Calculated properties

transition-state theory on HSE06-D3(BJ)//r2SCAN+rVV10 predicts that the reaction OMe* + aniline → NHPh* + MeOH on (101) face of α-cristobalite (SiO2) bearing 4.9 OCH3 groups per square nanometer (1.63 nm² cell, gas at 10 Pa) (remark: r2SCAN+rVV10 missed its lab check on sticking probabilities) has a log10(r_net / s⁻¹) per site at 150 °C, competing reactions neglected of -18.7, a log10(r_net / s⁻¹) per site at 250 °C, competing reactions neglected of -15.6, a log10(r_net / s⁻¹) per site at 350 °C, competing reactions neglected of -13.4 and a log10(r_net / s⁻¹) per site at 450 °C, competing reactions neglected of -11.9.
transition-state theory on optB88-vdW//r2SCAN+rVV10 predicts that the reaction Ti(NMe2)4 → C8H23N4Ti* + H* (by C-H scission; Ti(NMe2)4 = tetrakis(dimethylamido)titanium) at a full inhibitor layer of butanethiol (bound by BuSH → C4H9S* + ½ H2; 5.7 per nm²) on clean Ru(0001) (1.57 nm² cell, gas at 10 Pa) (remark: not checked against measurements; a surface atom is drawn up, over an unknown barrier; from a constrained structure, not a true saddle; the final products' energy is unknown; with estimated vibrations) has a log10(r_net / s⁻¹) per site at 150 °C, competing reactions neglected of -55.8, a log10(r_net / s⁻¹) per site at 250 °C, competing reactions neglected of -46.5 and a log10(r_net / s⁻¹) per site at 350 °C, competing reactions neglected of -40.1.
transition-state theory on ωB97M-V//r2SCAN+rVV10 predicts that the reaction W(CO)6 → W(CO)5* + CO on non-crystalline Si3N4 with 4.3 surface NH2 and 4.3 surface NH per square nanometer (1.16 nm² cell, gas at 10 Pa) (remark: r2SCAN+rVV10 missed its lab check on sticking probabilities; its edge-sharing tetrahedra may be unusually reactive; one patch of a glass that a learned potential made; the slab has a lower form; with estimated vibrations) has a log10(r_net / s⁻¹) per site at 150 °C, competing reactions neglected of -10.5, a log10(r_net / s⁻¹) per site at 250 °C, competing reactions neglected of -8.7, a log10(r_net / s⁻¹) per site at 350 °C, competing reactions neglected of -7.4 and a log10(r_net / s⁻¹) per site at 450 °C, competing reactions neglected of -6.4.
transition-state theory on optB88-vdW//r2SCAN+rVV10 predicts that the reaction [C5H7O2]* + Mo(NMe2)4 → NMe2* + [C5H7O2]Mo(NMe2)3* (Mo(NMe2)4 = tetrakis(dimethylamido)molybdenum) at a full inhibitor layer of acetylacetone (enol) (bound by Hacac → C5H7O2* + ½ H2; 2.7 per nm²), less one molecule per cell, on bare W(110) (1.48 nm² cell, gas at 10 Pa) (remark: not checked against measurements; from a constrained structure, not a true saddle; its electronic state is in doubt; with estimated vibrations) has a log10(r_net / s⁻¹) per site at 150 °C, competing reactions neglected of -24.2, a log10(r_net / s⁻¹) per site at 250 °C, competing reactions neglected of -20.7 and a log10(r_net / s⁻¹) per site at 350 °C, competing reactions neglected of -18.3.
transition-state theory on rev-vdW-DF2//r2SCAN+rVV10 predicts that the reaction O-H* + HfCl4 → O-HfCl3* + HCl at a full inhibitor layer of acetylacetone (enol) (bound by Hacac + OH* → C5H7O2* + H2O; 3.6 per nm²) on amorphous Al2O3 with 7.2 OH per nm² (1.11 nm² cell, gas at 10 Pa) (remark: not checked against measurements; one patch of a glass that a learned potential made; the slab has a lower form; with estimated vibrations) has a log10(r_net / s⁻¹) per site at 150 °C, competing reactions neglected of -14.7, a log10(r_net / s⁻¹) per site at 250 °C, competing reactions neglected of -9.7 and a log10(r_net / s⁻¹) per site at 350 °C, competing reactions neglected of -7.9.
transition-state theory on optB88-vdW//r2SCAN+rVV10 predicts that the reaction O-H* + HfCp2Cl2 → O-Hf(C5H5)Cl2* + CpH (HfCp2Cl2 = dichlorobis(cyclopentadienyl)hafnium) at a full inhibitor layer of acetylacetone (enol) (bound by Hacac + OH* → C5H7O2* + H2O; 3.3 per nm²) on OH-terminated amorphous HfO2 (6.7 OH nm⁻²) (1.19 nm² cell, gas at 10 Pa) (remark: not checked against measurements; from a constrained structure, not a true saddle; one patch of a glass that a learned potential made; the final products' energy is unknown; with estimated vibrations) has a log10(r_net / s⁻¹) per site at 150 °C, competing reactions neglected of -40.0, a log10(r_net / s⁻¹) per site at 250 °C, competing reactions neglected of -32.8 and a log10(r_net / s⁻¹) per site at 350 °C, competing reactions neglected of -27.9.